Formula, Symmetry, System, Theory, Result
lithium hexafluorozirconate, P-31m, "(10-11) surface plane, 12.6 Å film", HSE06, electron affinity χ 2.71 eV
In5Al3Sb8, Amm2, "Se_{Sb} defect (site 4 of 6), 1 in 16", r2SCAN, a-axis lattice constant 4.532 angstrom; lattice parameter b 9.081 angstrom; length of lattice vector c 25.51 angstrom; mean dopant-site bond length (CN = 4) 2.701 angstrom; change in average atomic volume -0.297 %